We ran HSE06 on triclinic hafnium titanium molybdenum oxide (HfTiMo$_2$O$_{10}$) (P-1) and found that its average electron effective mass is 0.99 m_e.
We ran mBEEF on tetragonal nickel cobalt silicide (NiCoSi) (P4/nmm) (lattice fixed to that of RuCoSi) and found that its total magnetic moment per atom is 0.3 μ_B/atom.
We ran PET-OMat-S+D3(BJ) (machine-learned potential) on AgAuIn2Te4 (I-42m) and found that its volume per atom is 33 Å³ per atom.
We ran PBEsol on rhombohedral KHBr$_2$ (R-3m) and found that its reciprocal of the direction-averaged inverse hole effective mass is 1.504 m_e, its G$_{VRH}$ is 1.55 GPa, its Hill Young's modulus E$_H$ is 4.42 GPa, its elastic stiffness constant C$_{11}$ is 11.11 GPa and its elastic stiffness constant C$_{12}$ is 8.08 GPa.
We ran r2SCAN on rhombohedral CuInSi$_2$O$_6$ (R3) ((0001)-plane biaxial strain: +1%, cell clamped out of plane) and found that its average electron effective mass is 0.37 m_e.
We ran HSE06 on tetragonal rubidium strontium cadmium antimonide (Rb$_2$SrCdSb$_2$) (P-4m2) and found that its volume per atom is 39 Å³ per atom.
When orthorhombic MoAsP (Pca2$_1$) (ε$_{biax}$ = +2% in the (001) plane) is calculated with HSE06, the DOS near E$_F$ (about ±0.4 eV) is 0.150 states/eV per atom, the strain energy is 13.98 meV per atom and the mean in-plane stress σ$_∥$ (positive = tensile) is 6.945 GPa.
We ran PBEsol on monoclinic ruthenium zirconium nitride (RuZr$_5$N$_5$) (C2/m) (uniaxial strain ∥ [100]: +3%) and found that its DOS near E$_F$ (about ±0.4 eV) is 0.543 states/eV per atom and its σ$_{uniaxial}$ (tensile > 0) is 6.317 GPa.
When tetragonal iron aluminum silicide (Fe$_5$Al$_4$Si) (P4/mmm) is calculated with PBEsol, the DOS near E$_F$ (about ±0.2 eV) is 0.997 states/eV per atom, the spin polarization near the Fermi level is -55.72 % and the largest on-site spin moment is 0.736 μB.
We ran SevenNet-0 (machine-learned potential) on tetragonal lanthanum titanium aluminum oxide (LaTiAl$_2$O$_6$) (P4/mmm) and found that its G$_{VRH}$ is 89.87 GPa, its Hill Young's modulus E$_H$ is 237.2 GPa, its elastic stiffness constant C$_{11}$ is 341.6 GPa, its elastic stiffness constant C$_{12}$ is 176.1 GPa, its elastic stiffness constant C$_{13}$ is 144.5 GPa and its elastic stiffness constant C$_{33}$ is 362.7 GPa.
When tetragonal Fe-Co compound Fe$_7$Co (I4/mmm) is calculated with r2SCAN, the mass density is 8.056 g/cm3, the mean nearest-neighbour distance is 2.459 Å, the a is 4.030 Å, the unit-cell parameter c is 11.42 Å and the Co-site bond length averaged over the 8 nearest neighbours is 2.457 Å.
We ran r²SCAN+D3(BJ)-ATM+SOC on tetragonal Ru-Mo compound Ru$_3$Mo$_4$ (I4/mmm) and found that its volume per atom is 15 Å³ per atom.
We ran EAM (force field) on cubic Mo-Al compound Mo$_7$Al (Fm-3m) and found that its polycrystalline longitudinal elastic wave velocity v$_l$ is 4.680 km s⁻¹, its speed of sound (shear waves, polycrystal) is 2.274 km s⁻¹ and its θ$_D$ from the mean sound velocity is 293.5 K.
When triclinic Sc$_2$Re$_2$BC$_2$ (P1) is calculated with OFR2, the DOS near E$_F$ (about ±0.4 eV) is 0.398 states/eV per atom.
We ran r2SCAN on trigonal Ba$_2$AlGaSn$_2$H$_2$ (P3m1) (ε = +2.25% along [0001], all other strain components zero) and found that its mean nearest-neighbour distance is 2.221 Å, its shortest bond length from Sn to its first coordination sphere is 2.711 Å and its d$_{max}$ from Sn to its first coordination shell is 2.730 Å.
When monoclinic SnPb$_5$SeTe$_5$ (Pm) is calculated with r2SCAN, the volume per atom is 34 Å³ per atom.
When tetragonal Fe-Ag-Al compound Fe$_2$AgAl$_3$ (P4/mmm) is calculated with LDA (VWN), the computed band gap is 0.0 eV.
When orthorhombic lead cadmium tin telluride (PbCdSnTe$_3$) (Imm2) is calculated with MVS, the DOS near E$_F$ (about ±0.2 eV) is 0.044 states/eV per atom.
We ran r²SCAN+SOC on cubic cobalt aluminum germanide (Co$_2$AlGe) (Fm-3m) and found that its total magnetic moment per atom is 0.3 μ_B/atom.
When rhombohedral barium lithium antimonide (BaLi$_4$Sb$_2$) (R-3m) (sheared by +2.25% between the [0001] and [11-20] axes) is calculated with HSE06, the E$_{onset}$ (α = 10 μm⁻¹) is 2.043 eV, the reflectivity at 589 nm is 36.63 %, the index of refraction at 589 nm is 3.945, the optical extinction coefficient at a wavelength of 589 nm is 0.670, the index of refraction at 193 nm is 1.004 and the optical extinction coefficient at a wavelength of 193 nm is 1.960.
When cubic potassium sodium niobium oxide (K$_3$NaNb$_4$O$_{12}$) (Im-3m) (ε$_{biax}$ = -2.4% in the (111) plane) is calculated with r2SCAN, the volume per atom is 12 Å³ per atom.
We ran LDA on cubic La-Co compound LaCo$_2$ (Fd-3m) (FM spin arrangement) and found that its DOS near E$_F$ (about ±0.2 eV) is 1.414 states/eV per atom and its largest on-site spin moment is 0.000 μB.
We ran HSE06 on rhombohedral SrB$_2$PbO$_6$ (R-3) (ε$_{biax}$ = +1.5% in the (0001) plane) and found that its volume per atom is 13 Å³ per atom.
When trigonal Hg$_2$Zn$_2$SeTe$_3$ (P3m1) is calculated with HSE06, the computed min. direct gap is 0.327 eV.